Computed values

PBEsol run on MoNi (R-3m) finished: density of states within about 0.2 eV of the Fermi level = 1.215 states/eV per atom, mean Fermi velocity = 4.186 10⁵ m/s
PBEsol run on NbZrCN (P4/mmm), at 8 GPa finished: volume = 11.1 Å³ per atom
PBEsol run on HfZrNi2Si4 (Pm), +1.5% biaxial strain in the (001) plane finished: lattice constant a = 5.226 Å, lattice constant b = 3.901 Å, lattice constant c = 5.533 Å, density = 7.352 g/cm³, mean distance to the nearest neighbour = 2.454 Å, shortest distance from Si to its first shell of neighbours = 2.350 Å
PBEsol run on LiLaTi2O6 (I-42m) finished: density = 5.032 g/cm³, mean distance to the nearest neighbour = 2.038 Å, lattice constant a = 5.363 Å, lattice constant c = 7.747 Å, mean distance from the Li site to its 12 nearest neighbours = 2.710 Å
MACE-MPA-0 (machine-learned potential) run on Ba2Mn3As2O2 (I-4m2), -2% uniaxial strain along [110] finished: energy relative to the unstrained cell = 2.219 meV/atom, uniaxial stress, positive in tension = -1.607 GPa
LDA run on Pb2HfZrO6 (P4/mmm), at 12 GPa finished: change in volume = -5.501 %
GFN1-xTB (tight binding) run on Sn2GeSi (R3m) finished: volume = 27.7 Å³ per atom
r2SCAN+rVV10 run on trigonal Ge2Bi2Te5, -0.5% biaxial strain in the (0001) plane finished: lattice constant a = 4.283 Å, lattice constant c = 17.57 Å, density = 7.144 g/cm³, mean distance to the nearest neighbour = 3.007 Å, shortest distance from Ge to its first shell of neighbours = 2.976 Å, longest distance from Ge to its first shell of neighbours = 2.997 Å; vs measured: unstrained Ge2Bi2Te5 (trigonal, P-3m1): a = 4.286, c = 17.35 Å, density 7.244 g/cm³ (calculated from lattice parameters)
PW91 run on 2H-SiGe, -2.25% uniaxial strain along [1-100] finished: energy relative to the unstrained cell = 5.220 meV/atom, uniaxial stress, positive in tension = -3.356 GPa
PBEsol run on Ti5Ge3 (P63/mcm), -2% biaxial strain in the (11-20) plane finished: strain normal to the (11-20) plane = 1.343 %
vdW-DF-cx run on GaSe, sheet finished: electron affinity = 3.71 eV
PET-MAD-S 1.6 (machine-learned potential) run on perovskite NaMoO3 finished: energy relative to the R-3c structure = 2.45 meV/atom
r2SCAN run on In2TeSe, 2D sheet (remark: doubtful) finished: ionization energy = 5.67 eV
r2SCAN run on RuNiGeSi (Pmn21), -3% uniaxial strain along [100] finished: longest distance from Ge to its first shell of neighbours = 2.699 Å, mean transverse strain = 0.783 %
PBE+D4 run on LaBiAl2O6 (R32) (remark: doubtful: it includes the strain energy of another functional's geometry) finished: formation energy = -2.84 eV per atom
r2SCAN run on rock salt germanium carbide (Fm-3m), -3% biaxial strain in the (001) plane finished: density of states within about 0.2 eV of the Fermi level = 0.368 states/eV per atom, mean Fermi velocity = 6.877 10⁵ m/s, energy relative to the unstrained cell = 18.79 meV/atom, mean in-plane stress, positive in tension = -9.900 GPa